First-principles data

formula  space group  functional  result
Tl<sub>2</sub>BaI<sub>4</sub>  I4/mmm  r2SCAN+rVV10  lowest optical phonon frequency -14 cm⁻¹; frequency of the highest phonon mode 110 cm⁻¹
K<sub>4</sub>H<sub>3</sub>(OH)  Fmm2  rev-vdW-DF2  calculated density 1.64 g cm⁻³; energy relative to competing phases 15 meV per atom
NaNO2  Imm2  DFT (r2SCAN)  maximum thickness-mode coupling k_t² for longitudinal bulk acoustic waves 1.1 %; maximum longitudinal piezoelectric coefficient d<sub>33</sub> 9.0 pC/N; maximum longitudinal piezoelectric stress coefficient 0.11 C m⁻²; g<sub>33</sub>,max 251.0 mV m/N; d<sub>h</sub> 1.9 pC/N; largest shear component of the piezoelectric tensor d<sub>ij</sub> 22.1 pC/N
KSbP<sub>2</sub>Se<sub>6</sub>  P2<sub>1</sub>  r2SCAN+rVV10  calculated density 4.29 g cm⁻³; energy relative to competing phases 5 meV per atom; cohesion energy 3.14 eV atom⁻¹
SrRhHgH  P-6m2  PBEsol, Reuss's bound at 300 K  bulk modulus in the Reuss approximation at 300 K calculated with the PBEsol functional 73.8 GPa
YPt<sub>2</sub>In  Fm-3m  DFT (r2SCAN)  formation energy from the elements -0.99 eV atom⁻¹
Li<sub>2</sub>CaSi<sub>3</sub>  P2/c  DFT (r2SCAN)  width of the photon-energy range with indefinite permittivity 0.00 eV; C* value in CIELAB colour space 4; L* value 74; CIELAB red–green component 1; b* value -4; lowest of the three principal plasma energies 1.85 eV
TlTaBr5Cl3  P1  r2SCAN+rVV10  formation energy from the elements -1.04 eV atom⁻¹